rubidium tetrathiomolybdate (Pnma) by r2SCAN+rVV10 => F$_{vib}$ including zero-point energy at 50 K 32 meV per atom, F$_{vib}$ including zero-point energy at 100 K 25 meV per atom, F$_{vib}$ including zero-point energy at 200 K 0.0 meV per atom, F$_{vib}$ including zero-point energy at 298 K -35 meV per atom, F$_{vib}$ including zero-point energy at 600 K -185 meV per atom, F$_{vib}$ including zero-point energy at 1000 K -442 meV per atom
Cs2MoSe4 (Pnma) by r2SCAN+rVV10 => F$_{vib}$ including zero-point energy at 50 K 20 meV per atom, F$_{vib}$ including zero-point energy at 100 K 11 meV per atom, F$_{vib}$ including zero-point energy at 200 K -21 meV per atom, F$_{vib}$ including zero-point energy at 298 K -65 meV per atom, F$_{vib}$ including zero-point energy at 600 K -242 meV per atom, F$_{vib}$ including zero-point energy at 1000 K -536 meV per atom
HgCdS2 (P-4m2) by r2SCAN+rVV10 => F$_{vib}$ including zero-point energy at 50 K 28 meV per atom, F$_{vib}$ including zero-point energy at 100 K 20 meV per atom, F$_{vib}$ including zero-point energy at 200 K -6 meV per atom, F$_{vib}$ including zero-point energy at 298 K -43 meV per atom, F$_{vib}$ including zero-point energy at 600 K -199 meV per atom, F$_{vib}$ including zero-point energy at 1000 K -465 meV per atom
ZnKAs (P-6m2) by r2SCAN+rVV10 => F$_{vib}$ including zero-point energy at 50 K 25 meV per atom, F$_{vib}$ including zero-point energy at 100 K 19 meV per atom, F$_{vib}$ including zero-point energy at 200 K -4 meV per atom, F$_{vib}$ including zero-point energy at 298 K -39 meV per atom, F$_{vib}$ including zero-point energy at 600 K -189 meV per atom, F$_{vib}$ including zero-point energy at 1000 K -448 meV per atom